Calculated properties

rev-vdW-DF2 run on Cl loss from SiHCl3* to give SiHCl2* and Cl* on the Si-terminated (112) facet of tetragonal-phase MoSi2 already carrying 12.1 O adatoms per nm², simulation cell of 1.24 nm² in the surface plane (remark: not checked against measurements; the surface itself rearranges; the layer has a lower arrangement that the search missed; may include a further rebuilding of the surface) finished: reaction energy for separately adsorbed reactants and products = -0.11 eV
rev-vdW-DF2 run on reaction Si(CH3)2(OCH(CH2N(CH3)2)(CH3))* → dmap* + Si(CH3)2* on Ni(111), dmap: 1-dimethylamino-2-propoxide (remark: not checked against measurements) finished: reaction energy for separately adsorbed reactants and products = 0.14 eV
optB88-vdW//rev-vdW-DF2 run on the reaction Al(N(CH3)2)3I* → Al(N(CH3)2)3* + I* on Al/Cu-terminated η2-CuAl(001) (axes b < c < a) (remark: this method puts whole depositions too far uphill) finished: reaction energy for separately adsorbed reactants and products = -0.04 eV
HSE06-D3(BJ)//r²SCAN+rVV10 run on otherwise clean AlAs(110) surface, reaction C2H5* + H* → C2H6(g) (recombinative desorption) at two bonded surface atoms (Al-C2H5 and As-H), 1.36 nm² slab cell (remark: not checked against measurements) finished: overall reaction energy, products separated = 0.09 eV, reaction energy with products still adsorbed = -0.30 eV, energy of desorption of the gaseous product = 0.39 eV
optB88-vdW//rev-vdW-DF2 run on CH3OH* → CH3O* + H* on Mo(110) precovered with 1.7 C6H6/nm², simulation cell of 1.75 nm² in the surface plane (remark: not checked against measurements) finished: reaction energy for separately adsorbed reactants and products = -1.55 eV
RPBE//r²SCAN+rVV10 run on amorphous Si3N4 surface with 4.3 F/nm² and 4.3 NH/nm², etch step (*N)2(*NH)SiF + HF(g) + NH3(g) → (*N)2SiF2···*NH2 + NH3(g) (HF adding across the Si-N back bond (to *NH), with NH3 as the proton's relay), initial d(Si–F) = 1.59 Å and d(Si–N) = 1.69, 1.80, 1.84 Å at the reacting Si, cell area 1.16 nm² (remark: not checked against measurements; its edge-sharing tetrahedra may be unusually reactive; one patch of a glass that a learned potential made; one site of one small amorphous model; other bonds change too; the surface is metastable, as it has a lower form) finished: reaction energy ΔEr (free reactants → free products) = -2.61 eV, ΔE_rxn from isolated reactants to adsorbed products (before desorption) = -2.87 eV, desorption energy E_des of the volatile product = 0.25 eV
optB88-vdW//rev-vdW-DF2 run on H2(ads) → 2 H(ads) on Al-terminated Al3Ti(110), I precoverage 8.6 nm⁻², simulation cell of 1.4 nm² in the surface plane (remark: not checked against measurements; the surface itself rearranges; the layer rearranges into a lower form than its reference; an adsorbed state may be short-lived; the layer has a lower arrangement that the search missed; the search may have missed a lower arrangement of the layer; may include a further rebuilding of the surface) finished: reaction energy for separately adsorbed reactants and products = -0.45 eV
rev-vdW-DF2//r²SCAN+rVV10 run on otherwise clean Ge(001)-2×1, reaction Al(CH3)2* → AlCH3* + CH3* (decomposition of an adsorbed fragment; the group's CH3 moves to a surface Ge atom that is three or more bonds from its site, and its Al atom bonds to a surface Ge atom that is two bonds from its site) at the two atoms of one dimer (Ge-Al(CH3)2 and Ge-CH3), 2.56 nm² cell (remark: not checked against measurements) finished: reaction energy to the product, at the best site found = -0.43 eV
r²SCAN+rVV10 run on hydrogen-containing amorphous carbon (36 at.% H, cell formula C96H54), reaction C-C + HBr → C-Br + H-C of one molecule with one C-C bond, averaged over 2 representative bonds (remark: this method missed its lab check on reaction energies; the glass is a bond-switching model; many such bonds gave no path; at some sites the product is barely a minimum) finished: energy of reaction from the separated gas molecule and glass, negative when energetically favored = 2.00 eV
rev-vdW-DF2//r²SCAN+rVV10 run on hydroxylated monoclinic ZrO2(-111) surface with a bridging OH density of 4.5 nm⁻², reaction O-Zr(NMe2)3* + OH → O-Zr(NMe2)2(OH)* + NMe2 (ligand's substitution by a radical; following O-H* + Zr(NMe2)4 → O-Zr(NMe2)3* + HNMe2; the grafted Zr is bonded to two O of the surface), 1.33 nm² slab cell (remark: not checked against measurements) finished: net reaction energy including product desorption, from separated reactants to separated products = -1.96 eV
optB88-vdW//rev-vdW-DF2 run on the reaction Co(CO)* → Co* + CO* on Si-terminated CoSi2(111) (remark: this method puts whole depositions too far uphill) finished: reaction energy for separately adsorbed reactants and products = 0.54 eV
r²SCAN on r²SCAN+rVV10 geometries run on a-SiOCN (11 at.% H, Si40O40N18C10H14 supercell), reaction Si-O + HBr → Si-Br + H-O of one molecule with one Si-O bond, averaged over 3 representative bonds (remark: the same calculation in r2SCAN+rVV10 missed its lab check on reaction energies; the glass is a bond-switching model; many such bonds gave no path; at some sites the attacked bond doesn't fully break) finished: energy of reaction from the separated gas molecule and glass, negative when energetically favored = 1.96 eV
r²SCAN+rVV10 run on La2Si2O7 glass, reaction Si-O + HBr → Si-Br + H-O of one molecule with one Si-O bond, averaged over 2 representative bonds (remark: this method missed its lab check on reaction energies; a learned potential made the glass; the search is unsure in glasses with a metal; many such bonds gave no path) finished: energy of reaction from the separated gas molecule and glass, negative when energetically favored = 0.90 eV
optB88-vdW//rev-vdW-DF2 run on reaction Ta((CH3)3CN)(N(CH3)2)2(NH)* + H* → Ta((CH3)3CN)(N(CH3)2)(NH)* + HN(CH3)2* on N-terminated ε-TaN(10-11) (remark: this method puts whole depositions too far uphill) finished: reaction energy for separately adsorbed reactants and products = -0.41 eV
RPBE//rev-vdW-DF2 run on reaction Cu(P(CH3)3)(acac)* → Cu(P(CH3)3)* + acac* on Al-terminated θ-CuAl2(001) precovered with 10.9 Al per nm², 1.83 nm² cell, acac: acetylacetonate (remark: this method puts whole depositions too far uphill; the surface itself rearranges; an adsorbed state may be short-lived; it may split as it lands; the layer rearranges into a higher form than its reference, and a lower one may exist) finished: reaction energy for separately adsorbed reactants and products = -1.33 eV
RPBE//rev-vdW-DF2 run on reaction Zr(Cp)* → Zr* + (Cp)* on Al-terminated D023-ZrAl3(110) (remark: this method puts whole depositions too far uphill) finished: reaction energy for separately adsorbed reactants and products = 2.03 eV